Simulation summary

Q: What does r2SCAN+rVV10 give for the (112) surface of MgMo3Co4Ge4 in I-42m (no spin) (remark: may be polar)?
A: The E_surf is 2.46 J/m².

Q: What does r2SCAN+rVV10 give for Mn2VTe5 in P-6m2?
A: The max. atomic moment is 4.05 μB, the volume magnetization μ0M is 0.34 T, the magnitude of the spin polarisation P at the Fermi energy is 34 % and the magnetic energy difference ΔE = E_other − EFM (lowest-energy other order) is -13 meV per magnetic atom.

Task: estimate the DFT-HSE06 result for Ag4CdFe2SnO8 in P2/c, no. 13.
Answer: calculated band gap 1.81 eV

Task: estimate the r2SCAN+rVV10 result for Ca4ZrSi4O14·5H2O in P1, no. 1.
Answer: V/N 10.0 A^3/atom

Q: What does DFT-r2SCAN give for intermetallic Ti3Mn8Sn5 in Pm-3m, no. 221?
A: The max. atomic moment is 3.62 μB, the volume magnetization μ0M is 1.00 T and the magnitude of the spin polarisation P at the Fermi energy is 1 %.

Task: estimate the DFT-PBEsol result for BaNiSi2O6 in I4/mmm.
Answer: net magnetization 0.00 μ_B/atom

Task: estimate the r2SCAN+rVV10 result for PtTi2Te4 in Cm.
Answer: theoretical density 7.26 g/cm³, E_compound − E_competing phases 52 meV/atom, cohesion energy 4.46 eV atom⁻¹ and density of states at the Fermi energy 0.45 per eV per atom

Task: estimate the r2SCAN+rVV10 result for Bi2Ga4O8(O2) in Pnma, no. 62.
Answer: net magnetization 0.00 μ_B/atom

Q: What does DFT-HSE06 give for AgCo(SeO3)2 in P21/c, no. 14?
A: The calculated smallest direct band-gap energy Eg,dir is 2.11 eV, the theoretical density is 5.19 g/cm³ and the E_compound − E_competing phases is 60 meV/atom.

Task: estimate the DFT-r2SCAN result for a Be4Ga2Ge3SiN10(10-1) slab in P21, no. 4.
Answer: E_surf 2.02 J/m²

Task: estimate the r2SCAN+U result for spinel Ni2CoO4 in Fd-3m.
Answer: max. atomic moment 2.72 μB, volume magnetization μ0M 0.17 T, magnitude of the spin polarisation P at the Fermi energy 100 % and magnetic energy difference ΔE = E_other − EFM (lowest-energy other order) -106 meV per magnetic atom

Task: estimate the DFT-HSE06 result for TlMg2OsO6 (thallium magnesium osmium oxide) in P-1, no. 2.
Answer: V/N 12.0 A^3/atom

Task: estimate the DFT-r2SCAN result for Hf2W2MoTc2Zn in P4/mmm, no. 123 (remark: with spin-orbit coupling).
Answer: E_compound − E_competing phases 73 meV/atom

Q: What does r2SCAN+rVV10 give for AlSiSe3 in P-31m?
A: The V/N is 22.8 A^3/atom.

Q: What does r2SCAN+U give for Ga3MoO6 (gallium molybdenum oxide) in P21/m, no. 11?
A: The formation energy per atom is -2.11 eV atom⁻¹.

Task: estimate the r2SCAN+rVV10 result for Pt2TiSiS6 in Cmcm (remark: the magnetic order is undecided).
Answer: max. atomic moment 0.24 μB, volume magnetization μ0M 0.00 T, magnitude of the spin polarisation P at the Fermi energy 0.00 % and magnetic energy difference ΔE = E_other − EFM (lowest-energy other order) -1 meV per magnetic atom